Relaxed structures from a DFT study of these cases:
- the reaction In* + N2H4(g) → In(N2H4)* at a top In atom (originally bonded to 6 F) on InF3(01-12)
- the reaction In(N2H4)* + 3 F* → In vacancy + InF3(N2H4)(g) at a top In atom (originally bonded to 6 F) on InF3(01-12)
- the reaction In* + 3 F* → In vacancy + InF3(g) at a top In atom (originally bonded to 6 F) on InF3(01-12)
- the reaction In* + 3 F* + N2H4(g) → In vacancy + InF3(N2H4)(g) at a top In atom (originally bonded to 6 F) on InF3(01-12)
- the vacancy left by removing a top In atom (originally bonded to 6 F) and 3 F on InF3(01-12)
- the etch reaction InF3(s) + N2H4(g) → InF3(N2H4)(g) of bulk InF3 (R-3c)
- a top In atom (originally bonded to 6 F) carrying 1 N2H4 on InF3(01-12)

They can include metastable forms and reference structures, such as a clean host or a free molecule. Learned potentials proposed many of the starting structures, and made any amorphous part.

A slab (F72H4In24N2), relaxed in r2SCAN+rVV10 with the first 24 atoms held:
102
Lattice="11.4597 0 0 5.7299 10.2496 0 0 0 30" pbc="T T F"
F 4.925 1.24 6.003
F 10.655 1.24 6.003
F 7.801 6.435 6
F 13.531 6.436 6
F 10.554 8.828 6.565
F 16.284 8.828 6.565
F 7.689 9.105 6.56
F 13.419 9.105 6.56
F 5.389 3.709 6.727
F 11.118 3.709 6.727
F 2.524 3.971 6.723
F 8.254 3.971 6.723
In 0.406 0.037 7.272
In 6.136 0.037 7.272
F 1.966 1.437 7.312
F 7.696 1.437 7.312
In 3.796 2.465 7.317
In 9.526 2.465 7.317
In 6.662 5.218 7.319
In 12.392 5.218 7.319
F 4.825 6.239 7.313
F 10.555 6.239 7.314
In 9 7.645 7.278
In 14.73 7.645 7.277
F 4.719 0.986 8.478
F 10.471 1.005 8.487
F 7.561 6.718 8.462
F 13.278 6.729 8.459
F 9.618 8.359 9.141
F 15.364 8.381 9.116
F 6.771 9.576 9.129
F 12.486 9.58 9.125
F 3.724 3.34 9.198
F 9.44 3.341 9.197
F 6.608 4.323 9.197
F 12.356 4.296 9.182
F 5.853 6.787 10.53
F 11.575 6.759 10.535
F 2.998 0.878 10.587
F 8.74 0.863 10.613
F 14.526 5.902 10.581
F 5.965 1.762 10.68
F 11.675 1.751 10.743
F 8.769 5.936 10.651
In 4.1 2.553 11.099
In 9.81 2.568 11.104
In 6.925 5.114 11.113
In 12.684 5.095 11.087
In 15.512 7.649 11.073
In 9.807 7.654 11.111
In 6.946 10.23 11.107
In 12.665 10.235 11.103
F 13.644 8.446 11.449
F 5.091 4.293 11.598
F 10.823 4.31 11.559
F 7.995 8.522 11.611
F 16.611 9.334 11.577
F 10.858 9.368 11.611
F 2.326 3.441 11.682
F 8.037 3.464 11.67
F 4.306 1.792 13.04
F 7.208 5.916 13.031
F 13.036 5.855 12.999
F 4.39 6.794 12.956
F 10.155 6.919 13.033
F 1.452 0.668 13.075
F 7.121 0.678 13.061
F 9.915 1.879 13.079
F 14.872 9.195 13.648
F 12.023 3.44 13.705
F 6.375 3.486 13.763
F 9.181 9.202 14.164
F 6.115 8.714 14.61
F 12.158 8.581 14.652
F 3.457 3.974 14.773
In 13.047 4.868 14.835
In 4.308 7.699 14.807
In 4.93 2.488 14.895
In 10.528 2.635 14.92
In 7.189 5.046 14.912
In 13.492 10.151 14.886
F 9.068 4.11 14.964
In 10.28 7.631 14.981
In 7.574 10.214 14.969
F 11.382 5.958 15.401
F 14.229 6.448 15.481
F 8.398 6.646 15.491
F 6.12 0.952 15.625
F 11.601 1.013 15.599
F 3.278 1.427 15.622
F 8.898 1.49 15.596
F 5.619 6.287 15.587
F 11.963 3.605 16.183
F 6.081 3.749 16.197
F 14.784 8.998 16.156
F 10.154 8.425 16.806
H 6.724 7.812 17.08
H 8.641 9.014 17.139
N 7.735 9.516 17.05
H 5.809 9.122 17.388
N 6.695 8.676 17.617
H 2.086 0.079 17.655

A slab (F72H4In24N2), relaxed in r2SCAN+rVV10 with the first 24 atoms held:
102
Lattice="11.4597 0 0 5.7299 10.2496 0 0 0 30" pbc="T T F"
F 4.925 1.24 6.003
F 10.655 1.24 6.003
F 7.801 6.435 6
F 13.531 6.436 6
F 10.554 8.828 6.565
F 16.284 8.828 6.565
F 7.689 9.105 6.56
F 13.419 9.105 6.56
F 5.389 3.709 6.727
F 11.118 3.709 6.727
F 2.524 3.971 6.723
F 8.254 3.971 6.723
In 0.406 0.037 7.272
In 6.136 0.037 7.272
F 1.966 1.437 7.312
F 7.696 1.437 7.312
In 3.796 2.465 7.317
In 9.526 2.465 7.317
In 6.662 5.218 7.319
In 12.392 5.218 7.319
F 4.825 6.239 7.313
F 10.555 6.239 7.314
In 9 7.645 7.278
In 14.73 7.645 7.277
F 4.719 0.987 8.478
F 10.472 1.005 8.487
F 7.558 6.721 8.461
F 13.278 6.727 8.459
F 9.619 8.362 9.139
F 15.363 8.377 9.12
F 6.772 9.576 9.128
F 12.487 9.579 9.125
F 3.723 3.342 9.197
F 9.443 3.341 9.197
F 6.608 4.325 9.198
F 12.356 4.296 9.182
F 5.852 6.788 10.537
F 11.577 6.758 10.531
F 2.999 0.879 10.588
F 8.741 0.864 10.611
F 8.771 5.935 10.644
F 14.525 5.904 10.585
F 5.965 1.763 10.677
F 11.676 1.752 10.744
In 4.101 2.555 11.096
In 9.811 2.567 11.104
In 6.928 5.115 11.115
In 12.684 5.095 11.087
In 9.808 7.653 11.106
In 15.511 7.651 11.08
In 6.947 10.229 11.105
In 12.665 10.236 11.102
F 13.644 8.449 11.457
F 5.091 4.295 11.596
F 10.826 4.307 11.564
F 7.995 8.52 11.607
F 16.611 9.336 11.575
F 10.858 9.368 11.607
F 2.326 3.44 11.683
F 8.038 3.463 11.669
F 4.308 1.793 13.037
F 13.034 5.848 13.003
F 7.218 5.92 13.029
F 4.38 6.801 12.966
F 10.159 6.909 13.023
F 1.444 0.653 13.08
F 7.123 0.689 13.056
F 9.915 1.879 13.08
F 12.026 3.429 13.712
F 14.889 9.205 13.655
F 6.376 3.498 13.761
F 9.188 9.2 14.145
F 12.159 8.577 14.603
F 6.094 8.714 14.667
F 3.449 3.959 14.784
In 13.042 4.862 14.839
In 15.751 7.695 14.827
In 4.936 2.49 14.889
In 10.527 2.63 14.922
In 7.191 5.057 14.917
In 13.486 10.148 14.877
F 9.062 4.1 14.976
In 10.29 7.632 14.965
In 7.582 10.197 14.969
F 11.378 5.954 15.401
F 14.219 6.433 15.498
F 8.416 6.651 15.479
F 6.119 0.951 15.621
F 11.644 1.039 15.62
F 3.288 1.412 15.619
F 8.914 1.472 15.599
F 5.598 6.262 15.567
F 11.952 3.609 16.196
F 6.092 3.737 16.197
F 14.723 8.977 16.158
F 10.201 8.455 16.783
N 7.755 9.465 17.035
H 8.7 9.04 17.128
H 7.091 8.718 17.221
H 1.104 0.805 17.808
H 2.701 0.779 18.041
N 1.869 0.199 18.095

A slab (F72H4In24N2), relaxed in r2SCAN+rVV10 with the first 24 atoms held:
102
Lattice="11.4597 0 0 5.7299 10.2496 0 0 0 30" pbc="T T F"
F 4.925 1.24 6.003
F 10.655 1.24 6.003
F 7.801 6.435 6
F 13.531 6.436 6
F 10.554 8.828 6.565
F 16.284 8.828 6.565
F 7.689 9.105 6.56
F 13.419 9.105 6.56
F 5.389 3.709 6.727
F 11.118 3.709 6.727
F 2.524 3.971 6.723
F 8.254 3.971 6.723
In 0.406 0.037 7.272
In 6.136 0.037 7.272
F 1.966 1.437 7.312
F 7.696 1.437 7.312
In 3.796 2.465 7.317
In 9.526 2.465 7.317
In 6.662 5.218 7.319
In 12.392 5.218 7.319
F 4.825 6.239 7.313
F 10.555 6.239 7.314
In 9 7.645 7.278
In 14.73 7.645 7.277
F 4.718 0.985 8.477
F 10.472 1.005 8.487
F 7.559 6.72 8.461
F 13.277 6.729 8.458
F 9.619 8.361 9.14
F 15.363 8.378 9.118
F 6.773 9.575 9.127
F 12.488 9.581 9.125
F 3.725 3.34 9.198
F 9.443 3.341 9.197
F 6.609 4.324 9.196
F 12.356 4.296 9.182
F 5.85 6.787 10.532
F 11.575 6.758 10.528
F 2.998 0.88 10.586
F 8.739 0.865 10.61
F 8.77 5.934 10.643
F 14.524 5.904 10.581
F 5.962 1.762 10.677
F 11.674 1.751 10.743
In 4.1 2.555 11.1
In 9.81 2.568 11.104
In 6.927 5.116 11.113
In 12.683 5.095 11.087
In 9.807 7.652 11.108
In 15.511 7.651 11.078
In 6.946 10.229 11.104
In 12.665 10.236 11.103
F 13.642 8.448 11.453
F 5.091 4.295 11.595
F 10.825 4.307 11.563
F 7.993 8.519 11.604
F 16.61 9.336 11.571
F 10.857 9.369 11.606
F 2.324 3.44 11.681
F 8.035 3.463 11.668
F 4.306 1.797 13.043
F 13.033 5.847 13.003
F 7.215 5.92 13.028
F 4.377 6.799 12.963
F 10.16 6.908 13.024
F 1.451 0.66 13.074
F 7.124 0.692 13.057
F 9.914 1.879 13.081
F 12.026 3.429 13.713
F 14.886 9.208 13.65
F 6.368 3.5 13.767
F 9.195 9.204 14.137
F 12.163 8.58 14.596
F 6.091 8.719 14.628
F 3.443 3.957 14.792
In 13.04 4.863 14.841
In 15.751 7.699 14.82
In 4.931 2.49 14.9
In 10.526 2.631 14.921
In 7.19 5.06 14.917
In 13.488 10.152 14.877
F 9.059 4.101 14.969
In 10.295 7.637 14.964
In 7.584 10.195 14.96
F 11.378 5.957 15.401
F 14.222 6.435 15.492
F 8.417 6.655 15.476
F 6.123 0.955 15.624
F 11.645 1.034 15.608
F 3.283 1.406 15.628
F 8.919 1.473 15.605
F 5.607 6.279 15.572
F 11.949 3.609 16.196
F 6.088 3.747 16.201
F 14.727 8.982 16.154
F 10.214 8.462 16.781
N 7.727 9.393 17.005
H 7.125 8.581 17.118
H 8.695 9.038 17.13
H 0.892 0.596 17.8
N 1.698 0.053 18.1
H 2.471 0.713 18.116

A slab (F72H4In24N2), relaxed in r2SCAN+rVV10 with the first 24 atoms held:
102
Lattice="11.4597 0 0 5.7299 10.2496 0 0 0 30" pbc="T T F"
F 4.925 1.24 6.003
F 10.655 1.24 6.003
F 7.801 6.435 6
F 13.531 6.436 6
F 10.554 8.828 6.565
F 16.284 8.828 6.565
F 7.689 9.105 6.56
F 13.419 9.105 6.56
F 5.389 3.709 6.727
F 11.118 3.709 6.727
F 2.524 3.971 6.723
F 8.254 3.971 6.723
In 0.406 0.037 7.272
In 6.136 0.037 7.272
F 1.966 1.437 7.312
F 7.696 1.437 7.312
In 3.796 2.465 7.317
In 9.526 2.465 7.317
In 6.662 5.218 7.319
In 12.392 5.218 7.319
F 4.825 6.239 7.313
F 10.555 6.239 7.314
In 9 7.645 7.278
In 14.73 7.645 7.277
F 4.719 0.987 8.478
F 10.472 1.005 8.487
F 7.557 6.722 8.461
F 13.278 6.728 8.458
F 9.619 8.361 9.139
F 15.362 8.378 9.119
F 6.772 9.577 9.128
F 12.486 9.579 9.125
F 3.723 3.343 9.196
F 9.443 3.342 9.196
F 6.61 4.325 9.197
F 12.355 4.297 9.183
F 5.851 6.789 10.536
F 11.577 6.759 10.532
F 2.998 0.881 10.589
F 8.739 0.865 10.609
F 8.771 5.935 10.643
F 14.523 5.906 10.586
F 5.964 1.764 10.677
F 11.676 1.752 10.744
In 4.101 2.557 11.096
In 9.81 2.567 11.103
In 6.928 5.117 11.115
In 12.682 5.095 11.09
In 9.808 7.653 11.108
In 15.511 7.651 11.081
In 6.946 10.23 11.106
In 12.664 10.237 11.102
F 13.644 8.451 11.459
F 5.09 4.298 11.593
F 10.824 4.307 11.564
F 7.994 8.52 11.605
F 16.61 9.337 11.575
F 10.856 9.37 11.607
F 2.325 3.441 11.683
F 8.038 3.464 11.669
F 4.307 1.796 13.037
F 13.032 5.848 13.005
F 7.22 5.922 13.027
F 4.379 6.804 12.967
F 10.158 6.908 13.024
F 1.44 0.651 13.082
F 7.123 0.691 13.056
F 9.916 1.876 13.078
F 12.025 3.43 13.712
F 14.89 9.208 13.657
F 6.37 3.503 13.758
F 9.182 9.197 14.142
F 12.156 8.579 14.599
F 6.093 8.713 14.678
F 3.445 3.96 14.791
In 13.039 4.863 14.842
In 15.749 7.696 14.83
In 4.936 2.493 14.889
In 10.525 2.629 14.919
In 7.191 5.059 14.915
In 13.484 10.149 14.877
F 9.061 4.101 14.968
In 10.288 7.634 14.967
In 7.582 10.197 14.972
F 11.378 5.958 15.406
F 14.216 6.434 15.499
F 8.416 6.65 15.481
F 6.119 0.952 15.62
F 11.643 1.04 15.619
F 3.29 1.411 15.617
F 8.912 1.474 15.598
F 5.594 6.258 15.564
F 11.949 3.609 16.196
F 6.095 3.735 16.196
F 14.718 8.978 16.159
F 10.2 8.469 16.779
N 7.755 9.486 17.045
H 8.703 9.071 17.143
H 7.1 8.735 17.242
H 1.094 0.835 17.784
H 2.687 0.815 18.038
N 1.855 0.234 18.09
